{"compound": "CoTe", "space_group": "P4/nmm", "system": "Cl substituting for Te, 1 in 16", "method": "r2SCAN+rVV10+SOC", "electronic DOS in a window of about ±0.4 eV centered on the Fermi energy [states/eV per atom]": 0.862}
{"compound": "trigonal CrMo2N4Nb", "space_group": "No. 156", "system": "vanadium substituting for niobium, 1 in every 4 substituted", "method": "DFT-r2SCAN", "electronic DOS in a window of about ±0.4 eV centered on the Fermi energy [states/eV per atom]": 0.508}
{"compound": "TaW3Se6Te2", "space_group": "P3m1", "system": "Sb substituting for Te (next to 3 Ta), 1 in 6", "method": "rVV10", "electronic DOS in a window of about ±0.4 eV centered on the Fermi energy [states/eV per atom]": 0.249}
{"compound": "tetragonal Al6CoLa", "space_group": "No. 123", "system": "germanium substituting for aluminum (GeAl) (5-fold site), 1 in every 24 substituted", "method": "DFT-PBEsol", "electronic DOS in a window of about ±0.4 eV centered on the Fermi energy [states/eV per atom]": 0.373}
{"compound": "cubic niobium(IV) carbide", "system": "barium substituting for niobium (BaNb), 1 in every 16 substituted", "method": "DFT-PBEsol", "electronic DOS in a window of about ±0.4 eV centered on the Fermi energy [states/eV per atom]": 0.367}
{"compound": "tetragonal MgNiSc", "space_group": "No. 123", "system": "neutral nickel vacancy (VNi), 24 atoms per supercell", "method": "r2SCAN-L", "electronic DOS in a window of about ±0.4 eV centered on the Fermi energy [states/eV per atom]": 0.685}
{"compound": "monoclinic Hf5Te8", "space_group": "No. 12", "system": "neutral boron interstitial (B_i), 26 atoms per supercell", "method": "vdW-DF-cx", "electronic DOS in a window of about ±0.4 eV centered on the Fermi energy [states/eV per atom]": 0.480}
{"compound": "tetragonal Hf2MgPd9", "space_group": "No. 123", "system": "zinc substituting for palladium (ZnPd) (site 2 of 4), 1 in every 18 substituted", "method": "DFT-HSE06", "electronic DOS in a window of about ±0.4 eV centered on the Fermi energy [states/eV per atom]": 0.155}
{"compound": "monoclinic Au3Bi2Sn2", "space_group": "No. 12", "system": "arsenic substituting for bismuth (AsBi), 12.5% As-doped", "method": "DFT-HSE06", "electronic DOS in a window of about ±0.4 eV centered on the Fermi energy [states/eV per atom]": 0.338}
{"compound": "WRhNi2", "space_group": "P4/mmm", "method": "DFT-HSE06", "electronic DOS in a window of about ±0.4 eV centered on the Fermi energy [states/eV per atom]": 0.791}
{"compound": "rhombohedral Al3AsB4N6", "space_group": "No. 160", "method": "vdW-DF", "electronic DOS in a window of about ±0.4 eV centered on the Fermi energy [states/eV per atom]": 0.053}
{"compound": "tetragonal In3MgNb6Zn2", "space_group": "No. 107", "method": "DFT-PBEsol", "electronic DOS in a window of about ±0.4 eV centered on the Fermi energy [states/eV per atom]": 0.498, "mixing energy relative to Nb3ZnIn2 and Nb3ZnMg2 in the P4/mmm structure [meV/atom]": -35.07}
{"compound": "orthorhombic Ge3MoSiW", "space_group": "No. 38", "system": "arsenic substituting for germanium (AsGe) (next to 2 Ge, 3 Mo, 3 Si and 2 W), 1 in every 18 substituted", "method": "r2SCAN+SOC", "electronic DOS in a window of about ±0.4 eV centered on the Fermi energy [states/eV per atom]": 0.194}
{"compound": "Ag3AsO4", "space_group": "P-43n", "system": "Pt substituting for Ag, 1 in 12", "method": "DFT-HSE06", "electronic DOS in a window of about ±0.4 eV centered on the Fermi energy [states/eV per atom]": 0.050}
{"compound": "tetragonal NiPdZn5", "space_group": "No. 123", "method": "optPBE-vdW", "electronic DOS in a window of about ±0.4 eV centered on the Fermi energy [states/eV per atom]": 0.357}
{"compound": "tetragonal AgAuLaY3", "space_group": "No. 139", "method": "SOGGA", "electronic DOS in a window of about ±0.4 eV centered on the Fermi energy [states/eV per atom]": 1.043, "mixing energy relative to LaY3Ag2 and LaY3Au2 in the P4/mmm structure [meV/atom]": -2.487}